Calculated properties

Within DFT-PBE, Mg2GaAl3O8 [C2/m] (-2.4% biaxial strain in the (100) plane) is found to have a longest Ga–neighbour distance in the first coordination sphere of 2.007 Å and an ε_⊥ (normal to the (100) plane) of 2.151 %. trigonal ordered LiCl0.5Br0.5 [P3m1] (+2% biaxial strain in the (0001) plane) was studied in revPBE+D3(BJ), where its lowest zone-center optical phonon frequency (negative if imaginary) equals 62.63 1/cm and its average ε_∞ equals 2.635. Within DFT-PBE, a two-dimensional crystal of PbO2 is found to have an electron affinity χ of 6.8 eV. Within LAK, rhombohedral ordered In0.75Ga0.25P [R3m] is found to have a hole conductivity effective mass (directional harmonic mean) of 0.246 m_0.